Computed values

| Formula | Space group | Method | Magnetic moment [μB/atom] |
|---|---|---|---|
| Zr$_3$Mo$_3$P$_2$S | P$\bar{6}$2m | DFT (PBE) | 0.00 |
| Cs$_2$SnGeBr$_6$ | Amm2 | r2SCAN+rVV10 | 0.00 |
| Sr$_2$GaH$_7$ (strontium gallium hydride) | P4$_2$/m | r2SCAN+rVV10 | 0.00 |
| Ti$_2$ZnC (titanium zinc carbide) | R$\bar{3}$m | DFT (PBEsol) | 0.00 |
| AuAlS$_3$ (gold aluminum sulfide) | Pmma | HSE06+D3 | 0.00 |
| intermetallic Ti$_4$NbTc | C2/m | DFT (PBEsol) | 0.00 |
| K2P3 | Fmmm | r2SCAN meta-GGA | 0.00 |
| TeI$_2$ | C2/m | r2SCAN+rVV10 | 0.00 |
| PbCN2 | P21/m | r2SCAN+rVV10 | 0.00 |
| CaZn2Sb2 | P-3m1 | r2SCAN+rVV10 | 0.00 |
| CuTeSeCl | P2$_1$/c | r2SCAN+D4 | 0.00 |
| AlTaO4 | C2/m | r2SCAN meta-GGA | 0.00 |
| intermetallic NaMg$_2$CdIn$_2$ | P4/mmm | r2SCAN meta-GGA | 0.00 |
| Mg2Ga | P-62m | r2SCAN meta-GGA | 0.00 |
| KBi3O6 | R3 | r2SCANh | 0.00 |
| Y$_4$H$_5$ (yttrium hydride) | P$\bar{4}$2m | r2SCAN meta-GGA | 0.00 |
| LiVB4 | P6/mmm | r2SCAN meta-GGA | 0.00 |
| Lu4SeS4 | I4/m | r2SCAN meta-GGA | 0.00 |
| CaBe$_2$Ge$_2$ (calcium beryllium germanide) | I4/mmm | r2SCAN meta-GGA | 0.00 |
| Cr4ZnB4 | Immm | r2SCAN meta-GGA | 0.00 |
| NaHf2CO2 | P-3m1 | r2SCAN meta-GGA | 0.00 |
| K2GeCl4F2 | C2/m | r2SCAN meta-GGA | 0.00 |
| Li2CuSiP | Amm2 | r2SCAN meta-GGA | 0.00 |
| AlTeBr$_3$Cl$_4$ | P2$_1$3 | r2SCAN+D4 | 0.00 |
| gamma-LiFeO$_2$ | - | r2SCAN meta-GGA | 0.00 |
| Ba4Pd3P5 | R3 | r2SCAN meta-GGA | 0.00 |
| Na$_2$HfH$_6$ (sodium hafnium hydride) | P$\bar{6}$2m | r2SCAN meta-GGA | 0.00 |
| intermetallic Pd$_5$GaBi | P4/mmm | r2SCAN meta-GGA | 0.00 |
| La2GeBr2 | R-3m | r2SCAN+D4 | 0.00 |
| Cd$_2$GeSiAs$_4$ | I$\bar{4}$ | r2SCAN+rVV10 | 0.00 |
| Tl7Se | P4/mmm | r2SCAN meta-GGA | 0.00 |
| intermetallic Zr$_3$IrPt$_2$Ga$_3$ | P$\bar{6}$2m | r2SCAN meta-GGA | 0.00 |